Calculated properties

Within DFT-HSE06, Sc4ZnPt7 (No. 44) (intermediate pair configuration) (remark: doubtful: it includes the strain energy of another functional's geometry) is found to have an energy change ΔE on forming the pair from isolated defects of 0.704 eV.
Ni8CrIn7 (No. 227) (long dopant–dopant distance) was studied in PET-OMat-S (machine-learned potential), where its energy change ΔE on forming the pair from isolated defects equals -0.049 eV.
Within DFT-HSE06, ZnIn5As5Sb (No. 5) (near pair) (remark: doubtful: it includes the strain energy of another functional's geometry) is found to have an energy change ΔE on forming the pair from isolated defects of 0.157 eV.
Cd3Hg2ZnSbSe5 (P1) (middle pair) was studied in DFT-HSE06 (remark: doubtful: it includes the strain energy of another functional's geometry), where its energy change ΔE on forming the pair from isolated defects equals -0.730 eV.
La3Pd3Ag3Al5Ga (No. 8) (near pair) was studied in HISS (remark: doubtful: it includes the strain energy of another functional's geometry), where its energy change ΔE on forming the pair from isolated defects equals 0.026 eV.
Hf7NbRh2Zn2 (No. 139) (long dopant–dopant distance) was studied in HISS (remark: doubtful: it includes the strain energy of another functional's geometry), where its energy change ΔE on forming the pair from isolated defects equals 0.007 eV.
Zr7SnNb2C4N6 (Cm) (far pair) was studied in DFT-PBEsol (remark: doubtful: the reference from which the result counts may be unsound), where its energy change ΔE on forming the pair from isolated defects equals -0.064 eV.
Within optB86b-vdW, Ta2Nb5MoAsP7 (No. 8) (intermediate pair configuration) (remark: doubtful: it includes the strain energy of another functional's geometry) is found to have an energy change ΔE on forming the pair from isolated defects of 0.005 eV.